Calculated properties

La2Pd3InSi4 [P-4m2], neutral In-on-Si antisite (site 2 of 3), 30-atom cell / r2SCAN+SOC / N(E) within ~0.4 eV of E_F 0.333 states/eV per atom
Hf2FeIr2CoGa2 [P-4m2], Al substituting for Ga, 12.5% Al / vdW-DF / N(E) within ~0.4 eV of E_F 0.401 states/eV per atom / electron spin polarization in an energy window around E_F 2.75 % / net magnetic moment of the simulation cell (spin only) 3.499 Bohr magnetons / largest local magnetic moment (spin contribution) 0.967 Bohr magnetons
L12-ordered CrPt₃, Sb-on-Cr substitution, on 1 of 8 sublattice sites / N12 / N(E) within ~0.4 eV of E_F 1.125 states/eV per atom / electron spin polarization in an energy window around E_F 55.15 % / largest local magnetic moment (spin contribution) 2.724 Bohr magnetons
W₂Ga₂Al₇ [C2/m] / r2SCAN+SOC / N(E) within ~0.4 eV of E_F 0.332 states/eV per atom
Ti₂Bi [I4/mmm], Sn-on-Bi substitution, on 1 of 10 sublattice sites / LDA / N(E) within ~0.4 eV of E_F 1.323 states/eV per atom
Hf₄IrAs [P4/mcc], Ga-on-As substitution, on 1 of 4 sublattice sites / PBEsol / N(E) within ~0.4 eV of E_F 0.907 states/eV per atom
HfV₂H₄ [I4₁/a] / r2SCAN+SOC / N(E) within ~0.4 eV of E_F 0.446 states/eV per atom
BaZnGa [Pnma] / r2SCAN / N(E) within ~0.4 eV of E_F 0.643 states/eV per atom
ScZrRu₂ [Fm3̄m] / HSE06 (remark: doubtful: the average over energy may be far from the value at the Fermi level itself, and can even change the other way) / N(E) within ~0.4 eV of E_F 0.352 states/eV per atom
MgHfPtPd [F4̄3m], neutral antisite Hf on the Pt sublattice, supercell of 32 atoms / PBEsol / N(E) within ~0.4 eV of E_F 0.627 states/eV per atom
Ti₃Pd₂Al₂ [R3̄m], neutral interstitial C, supercell of 28 atoms / HSE06 / N(E) within ~0.4 eV of E_F 0.333 states/eV per atom / electron spin polarization in an energy window around E_F 30.47 % / net magnetic moment of the simulation cell (spin only) 15.27 Bohr magnetons / largest local magnetic moment (spin contribution) 1.238 Bohr magnetons
FeCu2Ga3 [P4/mmm] / HSE06 (remark: doubtful: a missing or small moment may come from starting with too little spin, or none) / N(E) within ~0.4 eV of E_F 0.163 states/eV per atom
MgGa₃ [Pm3̄m], neutral missing Ga atom, supercell of 32 atoms / r2SCAN-L (remark: doubtful) / N(E) within ~0.4 eV of E_F 0.399 states/eV per atom
Ta₄Pt₅ [I4/mmm] / rSCAN / N(E) within ~0.4 eV of E_F 0.845 states/eV per atom
Hf₄Zr₂CN₅ [C2/m], As-on-N substitution (site 2 of 3), on 1 of 15 sublattice sites / TM / N(E) within ~0.4 eV of E_F 0.289 states/eV per atom
Fe₂CoAl [F4̄3m], Ge-on-Al substitution, on 1 of 8 sublattice sites / SOGGA / N(E) within ~0.4 eV of E_F 0.807 states/eV per atom / net magnetic moment of the simulation cell (spin only) 38.52 Bohr magnetons / largest local magnetic moment (spin contribution) 2.508 Bohr magnetons
TaNbV₂O₆ [R3], Mo-on-vanadium substitution (site 1 of 2), on 1 of 8 sublattice sites / optPBE-vdW / N(E) within ~0.4 eV of E_F 0.487 states/eV per atom / electron spin polarization in an energy window around E_F 17.80 % / net magnetic moment of the simulation cell (spin only) 13.98 Bohr magnetons / largest local magnetic moment (spin contribution) 2.112 Bohr magnetons
Ca3Ni4Cu4 [I-42m], Ag substituting for Cu, 1 in 12 / PBEsol / N(E) within ~0.4 eV of E_F 0.711 states/eV per atom
Hf2Cr3Mn [R-3m], neutral Hf vacancy, 24-atom cell / SCAN+rVV10 / N(E) within ~0.4 eV of E_F 0.929 states/eV per atom
InNiSn [F4̄3m] / WC / N(E) within ~0.4 eV of E_F 0.397 states/eV per atom
TaCu₂Co₃Al₃ [Amm2] / revTPSS / N(E) within ~0.4 eV of E_F 0.630 states/eV per atom
PtCu₃ [Pm3̄m], Zr-on-Cu substitution, on 1 of 24 sublattice sites / BEEF-vdW / N(E) within ~0.4 eV of E_F 0.313 states/eV per atom
Hf4InGeN2 [P-6m2], neutral In vacancy, 32-atom cell / revTPSS / N(E) within ~0.4 eV of E_F 0.430 states/eV per atom
MnSn2 [I4/mcm], Be substituting for Sn, 1 in 16 / PBEsol / N(E) within ~0.4 eV of E_F 0.606 states/eV per atom / electron spin polarization in an energy window around E_F -25.56 % / net magnetic moment of the simulation cell (spin only) 16.27 Bohr magnetons / largest local magnetic moment (spin contribution) 2.248 Bohr magnetons